* AlN, Mg replacing Al next to Zn replacing Al, charge 0, spin 1, about Cs symmetry, nucleus: N with 3 Al at 1.86 to 1.89 Å and 1 Zn at 1.93 Å, 3.18 Å from the atom with the most spin, mean of 2 alike: PBEsol on HSE06 geometries ¹⁴N isotropic hyperfine coupling constant 1.47 MHz, axial part b of the ¹⁴N hyperfine interaction (A∥ = a_iso + 2b) 2.09 MHz, ¹⁴N quadrupole coupling constant e²qQ/h 1.13 MHz, spin-up minus spin-down electron count in the atom's Voronoi cell 0.132 electrons
* h-BN (P63/mmc), C replacing B next to Si replacing B, at the measured lattice, charge +1, spin 1/2, about C1 symmetry, nucleus: N with 2 B at 1.41 to 1.44 Å and 1 Si at 1.68 Å, 1.68 Å from the atom with the most spin: PBEsol on HSE06 geometries ¹⁴N isotropic hyperfine coupling constant 14.8 MHz, axial part b of the ¹⁴N hyperfine interaction (A∥ = a_iso + 2b) 3.53 MHz, ¹⁴N quadrupole coupling constant e²qQ/h -1.30 MHz, spin-up minus spin-down electron count in the atom's Voronoi cell 0.066 electrons
* GaN, Be replacing Ga next to F in an interstitial position, charge -1, spin 1/2, about Cs symmetry, nucleus: N with 4 Ga at 1.92 to 1.97 Å, 2.64 Å from the atom with the most spin: DFT-HSE06 ¹⁴N isotropic hyperfine coupling constant 17.4 MHz, axial part b of the ¹⁴N hyperfine interaction (A∥ = a_iso + 2b) 4.07 MHz, ¹⁴N quadrupole coupling constant e²qQ/h -0.44 MHz, EFG asymmetry parameter η 0.51, spin-up minus spin-down electron count in the atom's Voronoi cell 0.074 electrons, site-projected net spin of s character (PAW sphere) 0.007 electrons